| Compound | Symmetry | System | Functional | ΔE_sub [eV] |
|---|---|---|---|---|
| LuCuPbSe3 | Cmcm | substitutional hafnium impurity at the lutetium site (Hf_Lu), 1/6 substitution | PET-OMat-S (machine-learned potential) | 1.5 |